DFT results

Ca2Pd3Sb2 (C2/m), (100) surface, 5.0 Å film / MS-PBEl (remark: doubtful) / density of states within about 0.2 eV of the Fermi level 0.682 states/eV per atom
W2Co (I4/mcm) / r2SCAN-L / density of states within about 0.2 eV of the Fermi level 0.855 states/eV per atom
La2NiAl4Ge2 (I4/mmm), (101) facet, 16.6 Å film / PBEsol / density of states within about 0.2 eV of the Fermi level 0.451 states/eV per atom
BaCaCu2Si2 (P-3m1), (11-20) facet, 8.2 Å film / vdW-DF3-opt1 / density of states within about 0.2 eV of the Fermi level 0.920 states/eV per atom
ZrAg2In (Fm-3m) / rev-vdW-DF2 / density of states within about 0.2 eV of the Fermi level 0.377 states/eV per atom / mean Fermi velocity 6.424 10⁵ m/s
Y2AuSi2, (100) slab, about 10 Å thick (on the ordered crystal's own axes) / MS0 / density of states within about 0.2 eV of the Fermi level 0.440 states/eV per atom
Mn3Si (Fm-3m) / PBEsol (remark: doubtful) / density of states within about 0.2 eV of the Fermi level 0.969 states/eV per atom / mean Fermi velocity 1.837 10⁵ m/s / spin polarisation near the Fermi level 75.31 % / largest spin moment on one atom 2.200 μB; vs measured: ordered moment = 0.19 μB (D0_3, for Mn, 4.2 K, B/D sites)
La6Te3SeS2 (C2/m), (010) facet, 12.9 Å film / EV93 / density of states within about 0.2 eV of the Fermi level 0.692 states/eV per atom
TaSn2PtSe8 (Pm), 2D form, 1 layer / HSE06+D3(BJ) / density of states within about 0.2 eV of the Fermi level 0.203 states/eV per atom
Ti2NbGe6, (001) slab, about 14 Å thick ({0001} on the underlying hexagonal axes), with Zr for the outermost Ti / PBEsol / density of states within about 0.2 eV of the Fermi level 0.532 states/eV per atom
La3In2 (Immm), (010) facet, 7.4 Å film / mBEEF / density of states within about 0.2 eV of the Fermi level 1.095 states/eV per atom
CaLaYAg (P4mm), (110) surface, 7.7 Å film / optB88-vdW / density of states within about 0.2 eV of the Fermi level 1.213 states/eV per atom
Ti4InGeC2 (P-6m2) / PBEsol / density of states within about 0.2 eV of the Fermi level 0.397 states/eV per atom / shear modulus (Hill average) 111.0 GPa / Young's modulus (Hill average) 267.9 GPa / elastic constant C11 307.0 GPa / elastic constant C12 81.45 GPa / elastic constant C13 76.51 GPa
SrMg5In2 (Immm), (010) facet, 13.0 Å film / optB86b-vdW / density of states within about 0.2 eV of the Fermi level 0.509 states/eV per atom
HfZrMo, (100) slab, about 8 Å thick / HISS / density of states within about 0.2 eV of the Fermi level 0.846 states/eV per atom
Zr2Sn (Pnma), (100) facet, 8.9 Å film / r2SCAN+SOC / density of states within about 0.2 eV of the Fermi level 1.145 states/eV per atom
Au4Cu (I4/mmm), (101) facet, 11.3 Å film / r2SCAN / density of states within about 0.2 eV of the Fermi level 0.283 states/eV per atom
Ni2Si (Fm-3m), (111) facet, 15.2 Å film / r2SCAN / density of states within about 0.2 eV of the Fermi level 0.594 states/eV per atom
TiIrPdCu (F-43m), (110) facet, 8.5 Å film / r2SCAN+SOC / density of states within about 0.2 eV of the Fermi level 0.476 states/eV per atom
VNi3 (Pmmn), (100) facet, 4.0 Å film / HSE12s / density of states within about 0.2 eV of the Fermi level 0.512 states/eV per atom
RuIrPd (P3m1) / r2SCAN / density of states within about 0.2 eV of the Fermi level 1.016 states/eV per atom
Ag8Ge (I4/mmm), (100) surface, 4.3 Å film / r2SCAN (remark: doubtful) / density of states within about 0.2 eV of the Fermi level 0.372 states/eV per atom
Pt8Al (I4/mmm) / r2SCAN+SOC / density of states within about 0.2 eV of the Fermi level 0.893 states/eV per atom
Ti5Nb2 (C2/c), (001) facet, 13.4 Å film / PBEsol / density of states within about 0.2 eV of the Fermi level 1.444 states/eV per atom